{"formula": "WCr", "sg": "Imma, no. 74", "case": "(001) facet, 17.0-Å-thick slab", "xc": "r2SCAN+rVV10", "work function [eV]": 4.97}
{"formula": "MgAgCuIn", "sg": "F-43m, no. 216", "case": "(110) facet, 6.9-Å-thick slab", "xc": "r2SCAN", "remark": "doubtful: the cells may differ in a second way, such as a distortion that only some of them made, so their differences needn't come from the stated change", "work function [eV]": 4.31}
{"formula": "CaCu8As4", "sg": "I4/m, no. 87", "case": "(101) facet, 3.6-Å-thick slab", "xc": "PBEsol", "work function [eV]": 4.57}
{"formula": "LaHfRh2", "sg": "P4/mmm, no. 123", "case": "(110) facet, 4.6-Å-thick slab", "xc": "r2SCAN+SOC", "work function [eV]": 3.24}
{"formula": "ScHfN", "sg": "P3m1, no. 156", "case": "(11-20) facet, 8.0-Å-thick slab", "xc": "optB88-vdW", "work function [eV]": 3.32}
{"formula": "V3Si2", "sg": "P4/mbm", "case": "(100) surface, 6.3 Å film", "xc": "PBEsol", "work function [eV]": 4.59}
{"formula": "MnCoNiSe3", "case": "Cl-on-Se substitution (next to 2 Mn and 3 Ni) in a sheet, 1/18 substitution", "xc": "r2SCAN+rVV10", "remark": "doubtful", "work function [eV]": 5.30}
{"formula": "La2Cu3Ga6", "sg": "P-62m", "case": "(10-10) surface, 19.7 Å film", "xc": "r2SCAN+SOC", "remark": "doubtful: the cells may differ in a second way, such as a distortion that only some of them made, so their differences needn't come from the stated change", "work function [eV]": 3.56}
{"formula": "PtAu3", "case": "(110) film, about 8 Å thick ({100} on the underlying cubic axes), with Ag for the outermost Au", "xc": "PBEsol", "work function [eV]": 4.73}
{"formula": "Ir2In5", "case": "thin film exposing the (001) face, around 11 Å in thickness", "xc": "HSE06", "work function [eV]": 4.05}
{"formula": "Zr3GeO", "sg": "Cmcm, no. 63", "case": "(100) facet, 3.5-Å-thick slab", "xc": "r2SCAN", "work function [eV]": 3.37}
{"formula": "SrMgAu2Ga2", "sg": "P-3m1, no. 164", "case": "(10-10) facet, 15.4-Å-thick slab", "xc": "HSE06", "work function [eV]": 4.28}